{"formula": "Fe5Ni4", "sg": "C2/m, monoclinic", "xc": "DFT (r2SCAN)", "volume [Å³ per atom]": 11.3}
{"formula": "K2Ba2Ni3TeO12", "sg": "P-3m1, trigonal", "xc": "r²SCAN+U", "area-weighted mean surface energy from the Wulff construction [J/m^2]": 0.56, "area fraction of the dominant facet family in the Wulff shape [%]": 79, "Wulff shape flatness": 1, "crystal elongation from the Wulff construction": 3.27, "particle sphericity from the Wulff construction": 0.78, "nanoparticle formation energy (size 5 nm) [eV per atom]": -1.528}
{"formula": "Rb2HfO2(O2)", "sg": "C2/c, monoclinic", "xc": "DFT (r2SCAN)", "shear modulus G [GPa]": 19, "E [GPa]": 51}
{"formula": "Ca15AgIn31GeO64", "sg": "R3m, rhombohedral", "xc": "DFT (r2SCAN)", "volumetric mass density [g/cc]": 5.59, "E_hull (compound itself excluded from the hull) [meV atom⁻¹]": 39, "cohesion energy [eV per atom]": 4.80}
{"formula": "Co4Be5Ge", "sg": "R-3m", "xc": "DFT (r2SCAN)", "volume [Å³ per atom]": 9.2}
{"formula": "NiPdSi", "sg": "P4/nmm, tetragonal", "xc": "DFT (r2SCAN)", "volumetric mass density [g/cc]": 8.51, "E_hull (compound itself excluded from the hull) [meV atom⁻¹]": -42, "cohesion energy [eV per atom]": 5.12, "Fermi-level density of states [per eV per atom]": 0.13}
{"formula": "Ho2MgGeO6", "sg": "Pmc21, orthorhombic", "xc": "hybrid DFT (HSE06)", "enthalpy of formation [eV per atom]": -2.96}
{"formula": "Co7IrPt24", "sg": "Pm-3m", "case": "(111) surface, slab: large", "xc": "RPBE", "H2O adsorption energy (RPBE) [eV]": -0.24, "NH3 adsorption energy (RPBE) [eV]": -0.89, "E_ads(H2O) − E_ads(NH3) (RPBE) [eV]": 0.65}
{"formula": "Ni7Ga2O10", "sg": "P1, triclinic", "xc": "r²SCAN+U", "volumetric mass density [g/cc]": 6.53, "E_hull (compound itself excluded from the hull) [meV atom⁻¹]": 49}
{"formula": "Ba2PtO3", "sg": "Immm, orthorhombic", "case": "(110) surface plane", "xc": "DFT (r2SCAN)", "remark": "may be polar", "E_surf [J/m^2]": 0.74}
{"formula": "NbGe2", "sg": "P6222", "xc": "DFT (r2SCAN)", "average formation energy E_f for a vacancy set [eV]": 1.48}
{"formula": "Pb3Ru3O10", "sg": "P23, cubic", "case": "neutral oxygen vacancy defect", "xc": "DFT (r2SCAN)", "vacancy-induced change in total magnetic moment [Bohr magnetons]": -1.91}
{"formula": "Sr3(BO3)2", "sg": "R-3c, rhombohedral", "xc": "DFT (r2SCAN)", "area-weighted mean surface energy from the Wulff construction [J/m^2]": 0.84, "area fraction of the dominant facet family in the Wulff shape [%]": 31, "Wulff shape flatness": 1.67, "crystal elongation from the Wulff construction": 1, "particle sphericity from the Wulff construction": 0.90, "nanoparticle formation energy (size 5 nm) [eV per atom]": -3.003}
{"formula": "Ga2TeSe", "sg": "R3m, rhombohedral", "case": "(01-15) surface plane", "xc": "r²SCAN+rVV10", "remark": "may be polar", "E_surf [J/m^2]": 0.59}
{"formula": "LuMgAlSiO6", "sg": "Pc, monoclinic", "xc": "DFT (r2SCAN)", "enthalpy of formation [eV per atom]": -3.23}
{"formula": "Bi3GaMo2O12", "sg": "P-4, tetragonal", "xc": "DFT (r2SCAN)", "volumetric mass density [g/cc]": 7.05, "E_hull (compound itself excluded from the hull) [meV atom⁻¹]": 18, "cohesion energy [eV per atom]": 4.87}
{"formula": "Ni3(O2)4", "sg": "R-3", "xc": "DFT (r2SCAN)", "enthalpy of formation [eV per atom]": -0.56}
{"formula": "Ti28Au12Si2C21", "sg": "P-3, trigonal", "xc": "DFT (r2SCAN)", "enthalpy of formation [eV per atom]": -0.81}
{"formula": "PaV2Si2C", "sg": "P4/mmm, tetragonal", "case": "(001) surface plane", "xc": "DFT (r2SCAN)", "E_surf [J/m^2]": 2.08}
{"formula": "KBa7Cu4(AsO4)7(SO4)", "sg": "Pm, monoclinic", "xc": "r²SCAN+U", "maximum on-site magnetic moment [Bohr magnetons]": 0.71, "magnetization [T]": 0.00, "energy advantage of parallel spin alignment over the best alternative arrangement [meV per magnetic atom]": -10}
{"formula": "NdTaO4", "sg": "P2/c", "xc": "hybrid DFT (HSE06)", "remark": "4f levels left out", "calculated Eg [eV]": 5.59}
{"formula": "LaAl3", "sg": "P63/mmc, hexagonal", "xc": "DFT (r2SCAN)", "shear modulus G [GPa]": 39, "E [GPa]": 100}
{"formula": "Ca4Al6O13", "sg": "I-43m, cubic", "lab value": "density = 2.5 g/cm³ (sodalite type, single crystal, directly measured density)", "xc": "hybrid DFT (HSE06)", "calculated smallest direct gap [eV]": 5.58, "volumetric mass density [g/cc]": 2.59, "E_hull (compound itself excluded from the hull) [meV atom⁻¹]": 19}
{"formula": "TiV9O25", "sg": "P1, triclinic", "xc": "r²SCAN+U", "enthalpy of formation [eV per atom]": -2.32}
{"formula": "beta-SnSe", "sg": "Cmcm", "lab value": "formation enthalpy = -94.5 kJ/mol, or -0.49 eV/atom (β, 298 K)", "xc": "r²SCAN+rVV10", "enthalpy of formation [eV per atom]": -0.46}
{"formula": "AlSiNTe2", "sg": "P3m1, trigonal", "case": "(10-13) surface plane", "xc": "r²SCAN+rVV10", "remark": "perhaps lowered by a distortion", "E_surf [J/m^2]": 0.28}
{"formula": "AsTeSe", "sg": "C2/m, monoclinic", "case": "neutral tellurium vacancy defect, Te-rich regime", "xc": "r²SCAN+rVV10", "E_f [eV]": 0.49}
{"formula": "CuSi17As3", "sg": "Pm", "case": "no spin", "xc": "DFT (r2SCAN)", "volumetric mass density [g/cc]": 2.92, "cohesion energy [eV per atom]": 4.34, "Fermi-level density of states [per eV per atom]": 0.018}
{"formula": "ZrMnAl", "sg": "Imma", "case": "(103) surface", "xc": "DFT (r2SCAN)", "workfunction [eV]": 4.03}
{"formula": "Ba2AgBr3", "sg": "P21/m", "xc": "r²SCAN+rVV10", "magnetic moment per atom [μ_B/atom]": 0.00}
{"formula": "Mg32TeSe25S6", "sg": "R3m, rhombohedral", "case": "(10-11) surface plane", "xc": "DFT (r2SCAN)", "E_surf [J/m^2]": 0.40}
{"formula": "Ni9Pd4SiTe25", "sg": "P3, trigonal", "xc": "DFT (r2SCAN)", "volumetric mass density [g/cc]": 7.45, "E_hull (compound itself excluded from the hull) [meV atom⁻¹]": 34, "cohesion energy [eV per atom]": 3.30, "Fermi-level density of states [per eV per atom]": 0.44}